First-principles data

compound & space group & system & theory & remark & result \\
\hline
pristine C54-TiSi$_2$(001) & - & reaction Hf(NMe2)4 → C8H23HfN4* + H* (by C-H scission; Hf(NMe2)4 = tetrakis(dimethylamido)hafnium) at a full inhibitor layer of pyridine (bound by pyridine → C5H4N* + H*; 3.8 per nm²), 1.57 nm² surface unit cell, gas-phase pressure of 10 Pa & transition-state theory on r²SCAN+rVV10 & not checked against measurements; the slab has a lower form; with estimated vibrations & Arrhenius activation energy of the reaction from the adsorbed state (250 °C) 2.48 eV; log10 of the prefactor of the reaction from the adsorbed state in s⁻¹ (250 °C) 8.1; log10 of the rate constant of the reaction from the adsorbed state in s⁻¹ (250 °C) -15.8; log10 of the reverse rate constant in s⁻¹ (250 °C) 1.8; log10 of the reaction probability per collision (250 °C) -28.8 \\
the gas-phase reaction CoCl2(NMe3) → CoCl2 + NMe3 & - & - & a collision-limit estimate on PBE0-D3(BJ) & not checked against measurements & log10 of an upper bound on the high-pressure rate constant in s⁻¹ (200 °C) 3.8; log10 of an upper bound on the high-pressure rate constant in s⁻¹ (300 °C) 6.1; log10 of an upper bound on the high-pressure rate constant in s⁻¹ (400 °C) 7.7 \\
hydroxylated monoclinic ZrO$_2$($\bar{1}$11) with 4.5 bridging OH nm⁻² & - & H2O adsorbed on a full inhibitor layer of aniline (bound by aniline + OH* → C6H6N* + H2O; 2.3 per nm²), 1.33 nm² surface unit cell, gas-phase pressure of 10 Pa & transition-state theory on HSE06-D3(BJ)//r²SCAN+rVV10 & r2SCAN+rVV10 missed its lab check on layers' densities and losses & log10 of the equilibrium fractional coverage by the intact molecule, ignoring reactions (250 °C) -4.1 \\
gaseous NCl2⁻ & - & triplet, in loosely held pieces, anion of: nitrogen dichloride & r²SCAN-D4//ωB97X-D3(BJ) & - & electronic energy of the singlet relative to the triplet 0.45 eV \\
amorphous In-Ga-Zn oxide (In:Ga:Zn = 1:1:2) & - & O atom (bonded to 1 In, 1 Ga and 2 Zn; 3.15 Å from the defect) at interstitial H (charge -1; as H on metal; nearest metals Zn at 1.7 Å, Zn at 1.7 Å, Zn at 2.7 Å, In at 2.9 Å and Zn at 3.0 Å) & r²SCAN & such values missed their lab check; a learned potential made the glass; usually not the lowest form at this charge & quadrupole coupling C_Q of ¹⁷O -4.27 MHz; field-gradient asymmetry η 0.57 \\
the reaction HI* + O* → OH* + I* on Co/Si-terminated CoSi(100) & - & - & harmonic transition-state theory on RPBE//rev-vdW-DF2 & - & log10 of the forward rate constant in s⁻¹ (200 °C, per site at unit coverages) 11.4; log10 of the forward rate constant in s⁻¹ (300 °C, per site at unit coverages) 11.6; log10 of the forward rate constant in s⁻¹ (400 °C, per site at unit coverages) 11.8; log10 of the backward rate constant in s⁻¹ (300 °C, per site at unit coverages) 0.7 \\
inner-sphere complex formation in water ([SnF(H$_2$O)$_5$]³⁺ + F⁻ ⇌ [SnF$_2$(H$_2$O)$_4$]²⁺ + H$_2$O) & - & - & r²SCAN-D4/SMD//B3LYP-D4 with 12 explicit outer waters & the same calculation in ωB97M-V/SMD missed its lab check; the method's mean absolute error on like measurements is 1.9 log units & log10 of the binding constant at 25 °C 8.2 \\
La-for-Ti substitution in a monoclinic HfO$_2$(001) stack with Ti$_3$AlC(001) electrodes on both sides & - & in the outermost electrode layer at interface 1, site coordinated by 4 Al, 1 C and 1 O, areal density 7.5×10¹³ cm⁻² & GGA-PBEsol & one site in one model & Bader charge of the La atom 1.08 e \\
amorphous InGaZnO$_4$ & - & O atom (bonded to 3 In; 2.80 Å from the defect) at an O vacancy (charge +2; the missing O was bonded to 3 In and 1 Ga; nearest metals Ga at 2.2 Å, In at 2.2 Å, In at 2.3 Å, In at 2.6 Å and Ga at 3.4 Å) & LAK on r²SCAN geometries & such values missed their lab check; a learned potential made the glass & quadrupole coupling C_Q of ¹⁷O 4.42 MHz \\
Na$_2$PdH$_2$ & #139 & - & r²SCAN & - & lattice constant a 3.538 Å; lattice constant c 11.255 Å \\
silanol-terminated SiO$_2$(101) in the α-cristobalite structure, α$_{OH}$ = 4.9 OH/nm² (single silanols only) & - & reaction O-SiMe2(NMe2)* + N2O → O-SiMe(NMe2)(OMe)* + N2 (oxidant's insertion; following O-H* + SiMe2(NMe2)2 → O-SiMe2(NMe2)* + HNMe2; the grafted Si is bonded to one O of the surface), 1.63 nm² supercell & transition-state theory on HSE06-D3(BJ)//r²SCAN+rVV10 & not checked against measurements & log10 of the rate constant of crossing the barrier in s⁻¹ (from the adsorbed state, 300 °C) -13.2; log10 of the rate constant of crossing the barrier in s⁻¹ (from the adsorbed state, 400 °C) -9.4 \\
Ir(111)-(2×2)-O (θ = 1/4, fcc sites) & - & W atom (bonded to 6 F, and to O of the surface) of intact adsorbed WF6, coverage 0.98 × 10¹⁴ cm⁻² & r²SCAN+rVV10 & partly dissociated, with a bond stretched by over 18%; a bond of the surface opens & shortest bond length W-F 1.85 Å; longest bond length W-F 2.20 Å; bond length W-O (to the surface) 1.79 Å; height above the adsorbate-free surface's top heavy atom 2.2 Å \\